Computed values

[PET-OMat-S (machine-learned potential)] Ti2GeSi3 in P2/c: energy of formation = -0.51 eV per atom